Calculated properties

1. rhombohedral germanium triphosphide (R-3m, No. 166): PET-MAD-S 1.6 (machine-learned potential) formation energy 0.04 eV/atom
2. B11 TiAu: BLYP+SOC (remark: doubtful: it includes the strain energy of another functional's geometry) formation energy -0.39 eV/atom
3. trigonal TiTaCN (P3m1, No. 156): revPBE formation energy -0.93 eV/atom
4. TaMoN2 (P-6m2): PBE formation energy -0.70 eV/atom
5. CsN2 (I4/mmm): revPBE formation energy -0.30 eV/atom
6. TiMoN2 (P-6m2): PBE formation energy -0.94 eV/atom
7. tetragonal GaBSb2 (P-4m2, No. 115): LDA formation energy 0.26 eV/atom
8. orthorhombic MoW2 (Immm, No. 71): r2SCAN formation energy 0.40 eV/atom
9. tetragonal In3P2N (I-4m2, No. 119): PBEsol formation energy -0.03 eV/atom
10. hexagonal SrMgSi (P-6m2, No. 187): PET-MAD-S 1.6 (machine-learned potential) formation energy -0.34 eV/atom
11. rhombohedral TaNb2B6 (R-3m, No. 166): PBE formation energy -0.72 eV/atom
12. InGaAlSb3 (Imm2): PET-OMAD-S (machine-learned potential) formation energy -0.10 eV/atom
13. cubic NaLi2Sb (Fm-3m, No. 225): r2SCAN+D3(BJ) formation energy -0.73 eV/atom
14. L12 Pt3Ag (Pm-3m): PBE formation energy 0.03 eV/atom
15. tetragonal TiCuAl2 (P4/mmm, No. 123): MACE-MPA-0 (machine-learned potential) formation energy -0.38 eV/atom
16. Pt4TeS3 (I-42m): PET-OMAD-S (machine-learned potential) formation energy -0.30 eV/atom
17. tetragonal Pd2ZrSi2 (I4/mmm, No. 139): PBEsol formation energy -0.87 eV/atom
18. AlB2-type scandium diboride: revPBE formation energy -0.83 eV/atom; vs experiment: formation enthalpy -63.3 kcal/mol, or -0.915 eV/atom (298 K)
19. tetragonal TiIn2 (I4/mmm, No. 139): r2SCAN formation energy -0.06 eV/atom
20. Ag2InGaTe4 (I-4): PBE formation energy -0.25 eV/atom
21. cubic K4IF3 (Pm-3m, No. 221): PBEsol formation energy -2.17 eV/atom
22. cubic MgPb3Se4 (Pm-3m, No. 221): PBE (remark: doubtful: it includes the strain energy of another functional's geometry) formation energy -0.72 eV/atom
23. rhombohedral TaVC2 (R3m, No. 160): PET-OMat-S (machine-learned potential) formation energy 0.02 eV/atom
24. hexagonal Nb3ZrN4 (P-6m2, No. 187): PBEsol formation energy -1.45 eV/atom
25. rhombohedral ScInN2 (R-3m, No. 166): MACE-MPA-0 (machine-learned potential) formation energy -0.81 eV/atom
26. Cs2NaSbCl6 double perovskite: optB88-vdW formation energy -1.82 eV/atom
27. w-aluminum nitride: PET-OMAD-S (machine-learned potential) formation energy -1.49 eV/atom; vs experiment: formation enthalpy -318 kJ/mol (hexagonal, 298 K)
28. α-quartz silica (P3121, No. 152): PBEsol formation energy -2.77 eV/atom; vs experiment: formation enthalpy -910.94 kJ/mol (alpha quartz)
29. tetragonal NbCoCuAl (P4mm, No. 99): PBEsol formation energy -0.27 eV/atom
30. delafossite copper gallium oxide: LDA (remark: doubtful: it includes the strain energy of another functional's geometry) formation energy -1.59 eV/atom
31. rhombohedral GaScIn2N4 (R3m, No. 160): PET-OMat-S+D3(BJ) (machine-learned potential) formation energy -0.48 eV/atom
32. hexagonal LiAgGe (P63/mmc, No. 194): MACE-MPA-0 (machine-learned potential) formation energy -0.17 eV/atom